DFT results

With DFT-r2SCAN, we obtain for a Ga atom (bonded to 5 O; 3.77 Å from the defect) at interstitial H (charge -1; as H on metal; nearest metals In at 1.9 Å, In at 2.0 Å, Zn at 2.2 Å, Ga at 3.2 Å and Zn at 3.3 Å) in amorphous InGaZnO4 of low density (5.53 g/cm³) (remark: such values missed their lab check; a learned potential made the glass; usually not the lowest form at this charge) a gallium-71 quadrupolar coupling C_Q of -21.6 MHz and an electric-field-gradient (EFG) asymmetry η of 0.55.